r²SCAN+rVV10 gives K2NpI2Cl4 in C2/m a nearest neighbours (Np–Cl) of 2.60 Å, a nearest neighbours (Np–I) of 3.00 Å and a nearest neighbours (K–Cl) of 3.22 Å.

r2SCAN predicts that Co4Zr3Mg in R-3m has a nearest neighbours (Zr–Co) of 2.66 Å and a nearest neighbours (Mg–Co) of 2.76 Å.